Calculated properties

formula; space group; functional; formation energy [eV atom⁻¹]
Zr3Pd4P4; I-42m; DFT (r2SCAN); -0.92